Calculated properties

Ca2CdBi2 [Cmc21], (100) surface, 9.5 Å film by HSE03+SOC => calculated E_g 0.17 eV
V₂Ru₃Ge₂ [R3m], (112̄0) face, thickness t = 6.2 Å by r²SCAN+SOC => calculated E_g 0.00 eV
TiTaO₄ [P2/c], (001) face, thickness t = 5.0 Å by r2SCAN (remark: doubtful: the gap is so narrow that the bands may be crossed or inverted) => calculated E_g 0.12 eV
Mo₂O₃ [R3̄c], (101̄1) face, thickness t = 9.7 Å by SOGGA => calculated E_g 0.00 eV
Ti₄S₆TeSe [Cm] by PBEsol+DMFT => calculated E_g 0.00 eV
LaPo [Fm3̄m] by r²SCAN-L => calculated E_g 0.00 eV
La₄PdPt₃P₂As₂O₄ [Fmm2] by HSE06 => calculated E_g 0.00 eV
Cs₂ZnCdAs₂ [P4̄m2] by PBEsol => calculated E_g 0.00 eV
YTaO₄ [I4₁md], (110) face, thickness t = 12.2 Å by GW (G0W0 from PBEsol) => calculated E_g 5.65 eV [experiment: bulk YTaO4 (phase not stated): optical gap = 5.0 eV (luminescence excitation spectrum)]
SrAgCu₂Sb₂ [P3̄m1], (101̄0) face, thickness t = 7.6 Å by HSE06 => calculated E_g 0.00 eV
ErTiGe [P4/nmm] by HSE06 => calculated E_g 0.00 eV
H₂Al₂TeSeO₁₀ [C2] by SCAN => calculated E_g 2.75 eV
Sn₃CdS₄ [Pm3̄m] by PBEsol => calculated E_g 0.00 eV
AuCu₂Zn [I4/mmm], (100) face, thickness t = 3.8 Å by LDA => calculated E_g 0.00 eV
TaNb₂Mo₃ [Cmmm] by BLYP => calculated E_g 0.00 eV
Mg₃Sc₄Ru [P4/mmm], (110) face, thickness t = 4.5 Å by HSE06 => calculated E_g 0.00 eV